DFT results

r2SCAN gives CoNi2Pt (P4/mmm, #123) a theoretical bandgap energy of 0.00 eV.
DD-r2SCANH with spin-orbit coupling gives In4Al5As9 (I-4m2) a theoretical bandgap energy of 1.72 eV.
r2SCAN+rVV10 gives Ba2PaSb3 (C2/m, #12) a theoretical bandgap energy of 0.82 eV.
an optimally tuned hybrid with spin-orbit coupling predicts that BeS2Zn (I-42d, #122) has a theoretical bandgap energy of 4.77 eV.